At the RPBE level, diffusion of the interstitial F along the (011) twin boundary in MnP-type NiSi (remark: not checked against measurements; some host atoms leave their sites in the lowest form) shows a defect formation energy at the boundary minus that of the same defect in bulk NiSi of -0.53 eV.